r2SCAN+rVV10 gives Mg(NO3)2·2H2O (P21/c) a mean Bader basin volume (Mg) of 4.7 Å³, a mean Bader basin volume (N) of 5.5 Å³, a mean Bader basin volume (H) of 1.9 Å³ and a mean Bader basin volume (O) of 14.8 Å³.

r²SCAN predicts that CaPd2Sn2 (P4/nmm) has a permittivity at 633 nm (ε1) of -12 and a permittivity at 633 nm (ε2) of 9.4.

r2SCAN+rVV10 gives LiBiGe3Te5 (R3m) an electron density of states mass of 2.2 m_e, an effective density of conduction states at 300 K of 7.9e+19 per cm³, a distance to the next conduction band of 0.00 eV, a hole mass of 0.40 m_e, a hole density of states mass of 1.2 m_e and an effective density of valence states at 300 K of 3.4e+19 per cm³.

r²SCAN gives TiNbAu6 (C2/m) a quadrupole coupling size (Nb) of 52.1 MHz and a highest NQR line (Nb) of 8.69 MHz.

r²SCAN predicts that Na2Gd2MgSi4O12F2 (P21/c) has a distance to the next conduction band of its spin of 0.00 eV, a hole mass of 7.4 m_e, a hole density of states mass of 8.0 m_e, an effective density of valence states at 300 K of 5.7e+20 per cm³ and a distance to the next valence band of its spin of 0.00 eV.

r²SCAN gives Ca8Sb4H2O (I4/mmm) an electron mass (in the ab plane) of 0.74 m_e and an electron mass (along c) of 1.3 m_e.

r²SCAN gives LaZn2In (Pmma) a computed band gap of 0.00 eV.

r²SCAN gives Ba2Pt3InGa4 (P-4m2) an interband ε2 (3 eV) of 8.5 and an interband ε2 (5 eV) of 6.1.

r2SCAN+rVV10 gives C5H4CoNO3P (P21/c) a mean Bader basin volume (N) of 13.4 Å³, a mean Bader basin volume (H) of 5.8 Å³, a mean Bader basin volume (Co) of 11.7 Å³, a mean Bader basin volume (C) of 10.5 Å³, a mean Bader basin volume (P) of 3.3 Å³ and a mean Bader basin volume (O) of 17.3 Å³.

r²SCAN predicts that Pd9Cu2Au (P4/mmm) has an elastic constant (C11) of 214 GPa, an elastic constant (C12) of 156 GPa, an elastic constant (C13) of 159 GPa, an elastic constant (C33) of 213 GPa, an elastic constant (C44) of 74.0 GPa and an elastic constant (C66) of 72.3 GPa.

r²SCAN gives GaZrSe (I4/mmm) a resistivity times mean free path along worst axis of 40.2 ×10⁻¹⁶ Ω m².

r2SCAN+rVV10 predicts that SrAsS3 (P21/c) has a volume of 24.9 Å³/atom.

r2SCAN+rVV10 gives Tl3CeNp3S8 (R-3m) a states at Fermi level with spin-orbit coupling of 0.78 per eV per atom.

r²SCAN gives VRh5Pt6 (Immm) a states at the Fermi level per eV per atom of its element (V 3d) of 0.88, a states at the Fermi level per eV per atom of its element (Rh 4d) of 1.45 and a states at the Fermi level per eV per atom of its element (Pt 5d) of 0.93.

r²SCAN gives AgAu2F8 (P21/c) a bulk modulus of 24 GPa.

r2SCAN+rVV10 gives Cs3Bi3USe8 (R-3m) a formation energy of -1.05 eV/atom.

r²SCAN gives RbSb2(C2O4)F5 (P212121) a nearest neighbours (C–O) of 1.22 Å, a nearest neighbours (Sb–F) of 1.96 Å and a nearest neighbours (Rb–F) of 2.82 Å.

r²SCAN gives Ba2Mn3Sb2O2 (I4/mmm) a quadrupole coupling size (Sb) of 27.6 MHz, a highest NQR line (Sb) of 8.20 MHz, a field gradient Vzz (O) of 4.80 ×10²¹ V/m², a field gradient's asymmetry (O) of 0.58, a quadrupole coupling size (O) of 2.97 MHz and a highest NQR line (O) of 0.842 MHz.

r²SCAN predicts that Sc5In2Si2 (Cmce) has a colour CIELAB (L*) of 75, a colour CIELAB (a*) of 3, a colour CIELAB (b*) of 3 and a colour CIELAB (C*) of 4.

r2SCAN+U+rVV10 gives Tl2Mn3Cl8 (C2/m) an electrons per atom (filled shells, Tl 6s) of 2.0, a band centre from the valence band top (filled shells, Tl 6s) of -3.27 eV, an electrons per atom (filled shells, Tl 6p) of 0.7, an electrons per atom (filled shells, Mn 3d) of 5.2, a band centre from the valence band top (filled shells, Mn 3d) of -2.89 eV and an electrons per atom (filled shells, Cl 3p) of 5.6.

r²SCAN predicts that LaCu2Al10 (Fmmm) has a bulk modulus of 89 GPa.

r²SCAN gives Ag7Zn2Al2 (Imm2) a permittivity at 633 nm (ε1) of -15 and a permittivity at 633 nm (ε2) of 13.

r²SCAN predicts that Ti3VZn2 (Cmmm) has a nearest neighbours (Ti–V) of 2.68 Å and a nearest neighbours (Ti–Zn) of 2.70 Å.

r2SCAN shifted to the HSE06 gap predicts that Pb2SnF8 (C2/m) has a refractive index at long wavelengths of 1.64, an electronic permittivity of 2.68, a refractive index at 589 nm of 1.66, a birefringence at long wavelengths of 0.028, a birefringence at 589 nm of 0.029 and a Abbe number of 41.